Nb2CSb MAX phase (space group P63/mmc) | r2SCAN | calculated band gap 0.00 eV
NbIrCo (space group P63/mmc) | HSE06 | elastic constant C33 535.0 GPa | elastic constant C44 126.3 GPa | Poisson's ratio (Hill average) 0.295 | longitudinal speed of sound in a polycrystal 5.915 km/s | transverse speed of sound in a polycrystal 3.192 km/s | elastic Debye temperature 444.6 K
TiIrCoGe (space group I$\bar{4}$m2, no. 119), -1% uniaxial strain along [001] | r²SCAN+rVV10 | calculated band gap 0.00 eV
BaScF$_{5}$ (space group P4/mmm, no. 123) | PET-MAD-S 1.6 (machine-learned potential) | shear modulus (Hill average) 46.87 GPa | Young's modulus (Hill average) 122.2 GPa | elastic constant C11 198.3 GPa | elastic constant C12 101.7 GPa | elastic constant C13 46.74 GPa | elastic constant C33 162.9 GPa